{"compound": "bond-breaking step CH3CH2I* → CH3CHI* + hydrogen adatom on iridium (111) with a preadsorbed CH2CHCH2 density of 2.9 nm⁻²", "system": "1.03 nm² surface supercell", "method": "RPBE//rev-vdW-DF2", "remark": "the layer rearranges into a higher form than its reference, and a lower one may exist; the reactant is unbound in this method, so this means little", "forward barrier Ea,fwd, referenced to the adsorbed reactant [eV]": 1.37}
{"compound": "reaction Rh(hfac)(CO)2* → Rh(hfac)(CO)* + CO* on Rh(211) precovered with 5.6 CO per nm²", "system": "1.78 nm² cell, hfac: hexafluoroacetylacetonate", "method": "RPBE//rev-vdW-DF2", "remark": "the reactant is unbound in this method, so this means little", "forward barrier Ea,fwd, referenced to the adsorbed reactant [eV]": 0.61}